First-principles data

Calculations on V_{Ge} (q = 0) (site 1 of 2) in Si2CGe (No. 156) (32-atom cell, chemical potentials of the pure elements) with PBE (remark: doubtful) yield a formation energy E_f of -1.38 eV.
With r2SCAN+D3(BJ), we obtain for H_{i} (q = 0) in Al2GaN3 (No. 8) (24-atom cell, chemical potentials of the pure elements) (remark: doubtful: it includes the strain energy of another functional's geometry) a formation energy E_f of 3.31 eV.